Simulation summary

r2SCAN+rVV10 run on vacuum-separated HfO2 (111) slab containing 5 cation planes and constructed from the nonpolar orthorhombic structure (space group Pbcn), reference cell for hkl: 4.9 × 5.7 × 5.2 Å, adsorbate loading per face: 1 HF per 48 Å² (remark: the same calculation in HSE06 missed its lab check; sensitive to the arrangement of H; the k-mesh can miss a band edge) finished: ionisation potential from the bulk valence band maximum averaged over the two faces = 8.05 eV
r2SCAN+rVV10 run on clean (100) surface of TiN, MoCl5 adsorbed on a full inhibitor layer of ethanol (bound by EtOH → C2H5O* + ½ H2; 6.7 per nm²), simulation cell cross-section 1.78 nm² (remark: the adsorbed precursor is ionized, so this holds only at about one per cell) finished: shortest Cl–H distance between the molecule and an inhibitor (Cl in the molecule, H in the inhibitor) = 2.76 Å, height of the precursor Mo atom above the topmost heavy atom of the undisturbed layer = 3.1 Å, net Bader charge of the adsorbed molecule = -0.74 e
rev-vdW-DF2 run on cyclo[CH(CH2CH3)CH2CH2CH2CH2] adsorbed on Ru(0001) finished: ΔZPE_ads = -0.1 eV, net atoms-in-molecules (AIM) charge of the adsorbate = 0.00 e, ΔWF on adsorption, 1.02 nm² per adsorbate = -0.93 eV, highest harmonic wavenumber of the adsorbate = 3017 cm⁻¹
rev-vdW-DF2 run on α-cristobalite SiO2(101) slab bearing 4.9 single silanols (≡Si-OH) per square nanometer of surface, band of the Si-O stretch of OH bonded to Hf and Si (mixed with the motion of the slab's own bonds; one mode per cell) at the reacting site after the step O-HfCl3* + H2S → O-HfCl2(SH)* + HCl (earlier: HfCl4 binds at O-H and loses Cl as HCl), supercell cross-section 1.6 nm² (remark: not checked against measurements; the product may have lower forms) finished: IIR per cell (E ⊥ surface) = 52 km/mol